{"formula": "rhombohedral As₂Ba₃O₈", "sg": "No. 166", "case": "lattice fixed to that of Ba₃Ta₂O₈", "xc": "PBEsol", "remark": "without LO-TO splitting", "top optical phonon [cm-1]": 796}